{"compound": "gaseous Nb(NEt2)5", "method": "PBE0-D3(BJ)", "closest Nb-N separation between the central atom and its ligands [Å]": 1.989, "longest center-to-ligand Nb-N distance [Å]": 2.060, "q(Nb) of the central atom, IAO [e]": 1.48, "QTAIM atomic charge q(Nb) at the central atom [e]": 2.52}
{"compound": "NbN", "space_group": "Fm-3m", "system": "in tension along [100], other stresses relaxed", "method": "r2SCAN", "remark": "in r2SCAN the structure is unstable, or nearly so, even before it's strained", "shortest Nb–N bond length at peak stress among bonds present in the unstrained crystal [Å]": 2.16, "max. Nb-N interatomic distance at max. stress (zero-strain neighbor list) [Å]": 2.48}
{"compound": "gaseous [Nb(NH2)5]2", "method": "PBE0-D3(BJ)", "closest Nb-N separation between the central atom and its ligands [Å]": 1.988, "longest center-to-ligand Nb-N distance [Å]": 2.239, "q(Nb) of the central atom, IAO [e]": 1.62, "QTAIM atomic charge q(Nb) at the central atom [e]": 2.67, "d(M···M), M = central atom [Å]": 3.508}
{"compound": "gaseous Nb(NtBu)(NMe2)3", "method": "PBE0-D3(BJ)", "closest Nb-N separation between the central atom and its ligands [Å]": 1.755, "longest center-to-ligand Nb-N distance [Å]": 2.001, "q(Nb) of the central atom, IAO [e]": 1.36, "QTAIM atomic charge q(Nb) at the central atom [e]": 2.41}